DFT results

The band of the in-plane vibration of H bonded to three Mo (mixed with the up-and-down vibration of H bonded to three Mo; the 3rd highest in wavenumber of 3 such; one mode per cell) at the reacting site after the step SiH2* → SiH* + H* (earlier: SiH4 dissociates at its bond to H, then the fragment gives H to the face) on bare Mo(110) (1.1 nm² cell) was studied in r2SCAN+rVV10 (remark: not checked against measurements; the product may have lower forms), where its infrared intensity (per cell, field normal to the surface) equals 0.4 km/mol.

Within DFT (r2SCAN), an O atom (bonded to 3 In; 3.04 Å from the defect) at an O vacancy (charge 0; the missing O was bonded to 3 In; nearest metals In at 1.7 Å, In at 2.1 Å, In at 3.4 Å, In at 3.6 Å and In at 3.8 Å) in indium zinc oxide (amorphous, 2 In per 1 Zn) (remark: not checked against measurements; a learned potential made the glass; it may ionize in a larger cell; with the core hole its sign may differ) is found to have an initial-state O 1s binding-energy shift (relative to its element's mean in the defect-free film) of -0.30 eV and an initial-state O 1s binding-energy shift (relative to the same atom without the defect) of -0.06 eV.